Simulation summary

compound, symmetry, system, method, E_vac − EF [eV]
Ti-Fe compound TiFe, Pm3̄m, "(221) slab, without spin polarization", DFT-r2SCAN, 3.97
chromium boride (Cr₅B₆), Cmmm, (111) slab, DFT-r2SCAN, 5.04
Ni-Pt-Be compound NiPtBe₂, Fm3̄m, "(210) slab, without spin polarization", DFT-r2SCAN, 4.71
(112̄0) Nb₃W₂Si₃C surface, P6₃/mcm, -, DFT-r2SCAN, 4.49